Q: What does DFT (r2SCAN) give for rhombohedral Sn2TaS2 (R-3m)?
A: The current spin polarisation (positive for majority spin) is 0.0 %, the minimum plasma energy ħω_p over all directions is 2.98 eV, the plasma frequency maximized over polarization directions is 6.15 eV, the ρ_0λ is 16.0 10⁻¹⁶ Ω m², the resistivity × electron MFP, best axis is 12.3 10⁻¹⁶ Ω m² and the resistivity–mean free path product along the least favorable axis is 40.4 10⁻¹⁶ Ω m².

Q: What does r2SCAN+rVV10 give for tetragonal Ca6Tl5F2 (I4/mmm)?
A: The current spin polarisation (positive for majority spin) is 0.0 %, the root-mean-square Fermi speed ⟨v_F²⟩^(1/2) is 7.68 10⁵ m/s, the minimum plasma energy ħω_p over all directions is 0.30 eV, the ρ_0λ is 17.2 10⁻¹⁶ Ω m², the resistivity × electron MFP, best axis is 11.5 10⁻¹⁶ Ω m² and the plasma frequency maximized over polarization directions is 6.23 eV.

Q: What does DFT (r2SCAN) give for rhombohedral ScNb2C2 (R-3m)?
A: The current spin polarisation (positive for majority spin) is 0.0 %, the minimum plasma energy ħω_p over all directions is 2.41 eV, the plasma frequency maximized over polarization directions is 4.24 eV, the mean resistivity scaling figure of merit ρ_0λ is 14.5 10⁻¹⁶ Ω m², the resistivity × electron MFP, best axis is 11.5 10⁻¹⁶ Ω m² and the resistivity–mean free path product along the least favorable axis is 30.4 10⁻¹⁶ Ω m².

Q: What does DFT (r2SCAN) give for hexagonal UIr3B2 (P6/mmm)?
A: The current spin polarisation (positive for majority spin) is 0.0 %, the minimum plasma energy ħω_p over all directions is 2.26 eV, the plasma frequency maximized over polarization directions is 5.89 eV, the ρ_0λ is 17.8 10⁻¹⁶ Ω m², the resistivity × electron MFP, best axis is 7.8 10⁻¹⁶ Ω m² and the resistivity–mean free path product along the least favorable axis is 48.9 10⁻¹⁶ Ω m².

Q: What does r2SCAN+rVV10 give for orthorhombic LiCuTe2 (Pmm2)?
A: The current spin polarisation (positive for majority spin) is 0.0 %, the root-mean-square Fermi speed ⟨v_F²⟩^(1/2) is 7.28 10⁵ m/s, the minimum plasma energy ħω_p over all directions is 1.49 eV, the ρ_0λ is 17.6 10⁻¹⁶ Ω m², the resistivity × electron MFP, best axis is 8.5 10⁻¹⁶ Ω m² and the resistivity–mean free path product along the least favorable axis is 79.2 10⁻¹⁶ Ω m².

Task: estimate the DFT (r2SCAN) result for orthorhombic SrCu (Cmcm).
Answer: current spin polarisation (positive for majority spin) 0.0 %

Task: estimate the DFT (r2SCAN) result for Fe2P-type dimanganese phosphide.
Answer: current spin polarisation (positive for majority spin) -1 %, minimum plasma energy ħω_p over all directions 2.44 eV, plasma frequency maximized over polarization directions 2.69 eV, ρ_0λ 21.7 10⁻¹⁶ Ω m², resistivity × electron MFP, best axis 19.5 10⁻¹⁶ Ω m² and resistivity–mean free path product along the least favorable axis 23.0 10⁻¹⁶ Ω m²

Task: estimate the r2SCAN+rVV10 result for NiAs-type nickel bismuthide.
Answer: current spin polarisation (positive for majority spin) 0.0 %, root-mean-square Fermi speed ⟨v_F²⟩^(1/2) 6.94 10⁵ m/s, minimum plasma energy ħω_p over all directions 5.69 eV, ρ_0λ 9.2 10⁻¹⁶ Ω m², resistivity × electron MFP, best axis 8.3 10⁻¹⁶ Ω m² and resistivity–mean free path product along the least favorable axis 11.5 10⁻¹⁶ Ω m²

Task: estimate the r2SCAN+rVV10 result for tetragonal Ir2PtBe4 (I4/mmm).
Answer: current spin polarisation (positive for majority spin) 0.0 %, root-mean-square Fermi speed ⟨v_F²⟩^(1/2) 8.05 10⁵ m/s, minimum plasma energy ħω_p over all directions 3.11 eV, ρ_0λ 11.1 10⁻¹⁶ Ω m², resistivity × electron MFP, best axis 8.1 10⁻¹⁶ Ω m² and resistivity–mean free path product along the least favorable axis 42.0 10⁻¹⁶ Ω m²

Q: What does DFT (r2SCAN) give for Ba2LaInN (Cmcm)?
A: The current spin polarisation (positive for majority spin) is 0.0 %, the minimum plasma energy ħω_p over all directions is 2.14 eV, the plasma frequency maximized over polarization directions is 2.80 eV, the ρ_0λ is 24.6 10⁻¹⁶ Ω m², the resistivity × electron MFP, best axis is 20.3 10⁻¹⁶ Ω m² and the resistivity–mean free path product along the least favorable axis is 30.6 10⁻¹⁶ Ω m².

Q: What does DFT (r2SCAN) give for β-Mn-type Mo3Al2C?
A: The current spin polarisation (positive for majority spin) is 0.0 %, the minimum plasma energy ħω_p over all directions is 2.16 eV, the plasma frequency maximized over polarization directions is 2.16 eV, the ρ_0λ is 23.9 10⁻¹⁶ Ω m², the resistivity × electron MFP, best axis is 23.9 10⁻¹⁶ Ω m² and the resistivity–mean free path product along the least favorable axis is 23.9 10⁻¹⁶ Ω m².

Task: estimate the DFT (r2SCAN) result for tetragonal Re2Al (I4/mmm).
Answer: current spin polarisation (positive for majority spin) 0.0 %, minimum plasma energy ħω_p over all directions 4.37 eV, plasma frequency maximized over polarization directions 5.09 eV, ρ_0λ 12.0 10⁻¹⁶ Ω m², ρ₀λ in the most favourable transport direction 11.3 10⁻¹⁶ Ω m² and resistivity–mean free path product along the least favorable axis 13.8 10⁻¹⁶ Ω m²

Q: What does r2SCAN+rVV10 give for orthorhombic Pd3S (Cmcm)?
A: The current spin polarisation (positive for majority spin) is 0.0 %, the root-mean-square Fermi speed ⟨v_F²⟩^(1/2) is 4.31 10⁵ m/s, the minimum plasma energy ħω_p over all directions is 2.02 eV, the ρ_0λ is 31.5 10⁻¹⁶ Ω m², the resistivity × electron MFP, best axis is 19.6 10⁻¹⁶ Ω m² and the resistivity–mean free path product along the least favorable axis is 49.9 10⁻¹⁶ Ω m².

Task: estimate the DFT (r2SCAN) result for tetragonal LuFe2Ge2 (I4/mmm).
Answer: current spin polarisation (positive for majority spin) 66 %, minimum plasma energy ħω_p over all directions 3.77 eV, plasma frequency maximized over polarization directions 4.40 eV, ρ_0λ 19.5 10⁻¹⁶ Ω m², resistivity × electron MFP, best axis 18.2 10⁻¹⁶ Ω m² and resistivity–mean free path product along the least favorable axis 20.3 10⁻¹⁶ Ω m²

Task: estimate the DFT (r2SCAN) result for tetragonal Zr3Os (P4/mmm).
Answer: current spin polarisation (positive for majority spin) 0.0 %, minimum plasma energy ħω_p over all directions 4.06 eV, plasma frequency maximized over polarization directions 5.30 eV, ρ_0λ 10.2 10⁻¹⁶ Ω m², resistivity × electron MFP, best axis 8.7 10⁻¹⁶ Ω m² and resistivity–mean free path product along the least favorable axis 15.4 10⁻¹⁶ Ω m²

Task: estimate the DFT (r2SCAN) result for orthorhombic Hf2SeBr5 (Amm2).
Answer: current spin polarisation (positive for majority spin) 0.0 %, minimum plasma energy ħω_p over all directions 0.13 eV, maximum ω_p along any direction with the r2SCAN meta-GGA 3.47 eV, ρ_0λ 74.3 10⁻¹⁶ Ω m², resistivity × electron MFP, best axis 24.8 10⁻¹⁶ Ω m² and root-mean-square Fermi speed ⟨v_F²⟩^(1/2) 6.11 10⁵ m/s

Task: estimate the DFT (r2SCAN) result for orthorhombic YNbCo2Ge2Si2 (Pmma).
Answer: current spin polarisation (positive for majority spin) 0.0 %, minimum plasma energy ħω_p over all directions 1.96 eV, plasma frequency maximized over polarization directions 4.04 eV, ρ_0λ 19.6 10⁻¹⁶ Ω m², resistivity × electron MFP, best axis 14.8 10⁻¹⁶ Ω m² and resistivity–mean free path product along the least favorable axis 56.8 10⁻¹⁶ Ω m²

Task: estimate the DFT (r2SCAN) result for SrNi2Ge2 (I4/mmm).
Answer: current spin polarisation (positive for majority spin) 0.0 %, minimum plasma energy ħω_p over all directions 4.56 eV, plasma frequency maximized over polarization directions 5.28 eV, ρ_0λ 10.9 10⁻¹⁶ Ω m², resistivity × electron MFP, best axis 9.5 10⁻¹⁶ Ω m² and resistivity–mean free path product along the least favorable axis 15.4 10⁻¹⁶ Ω m²

Task: estimate the DFT (r2SCAN) result for La4As3Te (Cmmm).
Answer: current spin polarisation (positive for majority spin) 0.0 %

Task: estimate the r2SCAN+rVV10 result for monoclinic Ho2CuSb4 (C2/m).
Answer: current spin polarisation (positive for majority spin) 0.0 %, root-mean-square Fermi speed ⟨v_F²⟩^(1/2) 8.03 10⁵ m/s, minimum plasma energy ħω_p over all directions 1.27 eV, ρ_0λ 25.5 10⁻¹⁶ Ω m², resistivity × electron MFP, best axis 17.1 10⁻¹⁶ Ω m² and resistivity–mean free path product along the least favorable axis 170.7 10⁻¹⁶ Ω m²

Q: What does DFT (r2SCAN) give for tetragonal AuThN (P4/nmm)?
A: The current spin polarisation (positive for majority spin) is 0.0 %.

Q: What does r2SCAN+rVV10 give for hexagonal Lu8Te (P-62m)?
A: The current spin polarisation (positive for majority spin) is 0.0 %, the root-mean-square Fermi speed ⟨v_F²⟩^(1/2) is 3.04 10⁵ m/s, the minimum plasma energy ħω_p over all directions is 1.71 eV, the ρ_0λ is 22.2 10⁻¹⁶ Ω m², the resistivity × electron MFP, best axis is 10.7 10⁻¹⁶ Ω m² and the resistivity–mean free path product along the least favorable axis is 48.1 10⁻¹⁶ Ω m².

Q: What does r2SCAN+rVV10 give for tetragonal TaNb5Te4 (P4/mmm)?
A: The current spin polarisation (positive for majority spin) is 0.0 %, the root-mean-square Fermi speed ⟨v_F²⟩^(1/2) is 5.63 10⁵ m/s, the minimum plasma energy ħω_p over all directions is 1.36 eV, the ρ_0λ is 17.5 10⁻¹⁶ Ω m², the resistivity × electron MFP, best axis is 12.3 10⁻¹⁶ Ω m² and the resistivity–mean free path product along the least favorable axis is 122.9 10⁻¹⁶ Ω m².

Q: What does r2SCAN+rVV10 give for hexagonal Ca2PtZnGe2 (P-6m2)?
A: The current spin polarisation (positive for majority spin) is -2 %, the root-mean-square Fermi speed ⟨v_F²⟩^(1/2) is 4.76 10⁵ m/s, the minimum plasma energy ħω_p over all directions is 2.38 eV, the ρ_0λ is 15.6 10⁻¹⁶ Ω m², the resistivity × electron MFP, best axis is 12.7 10⁻¹⁶ Ω m² and the resistivity–mean free path product along the least favorable axis is 28.3 10⁻¹⁶ Ω m².